| crystal | system | functional | remark | result |
|---|---|---|---|---|
| a-HfO2/a-InGaZn4O7 stack | model's 36 Zn atoms bonded to four O in the amorphous InGaZn4O7 in a stack | PBEsol on HSE06 geometries | atoms' shifts narrowly missed their lab check; one small model of the interface | average initial-state binding-energy shift ΔEB of the Zn 2p level from its mean in the interior of the amorphous InGaZn4O7 -0.07 eV; lowest initial-state shift ΔEB of the Zn 2p level relative to its mean in the interior of the amorphous InGaZn4O7 -0.58 eV; maximum initial-state Zn 2p binding energy minus the corresponding average inside the amorphous InGaZn4O7 0.44 eV |
| Al2O3 (amorphous) on (11-20) ZnO | model's 64 Zn atoms bonded to four O in the ZnO in a stack | PBEsol on HSE06 geometries | atoms' shifts narrowly missed their lab check; one small model of the interface | avg. initial-state Zn 2p CLS vs. mean BE in the ZnO interior 0.07 eV; minimum initial-state ΔBE(Zn 2p) vs. mean line in the ZnO interior -0.27 eV; maximum initial-state chemical shift of the Zn 2p binding energy from its average inside the ZnO 0.59 eV |